Computed values

Compound	Space group	Method	Volume [Å³/atom]
Sc2N	#166	r²SCAN	15.9
ZnTh(BO3)2	#118	LDA	12.0
Mn2Ni3Ge	#139	GGA-PBE	12.1
SrCa(OH)4	#88	r²SCAN	11.3
K6MoO3(SO4)F4	#156	r²SCAN	17.1
CuNi3O4	#221	r²SCAN	9.1
Mn5Ni8Cu3Ga4	I4mm	r²SCAN	12.1
Fe3In2F15	P4/mmm	r2SCAN+U	15.8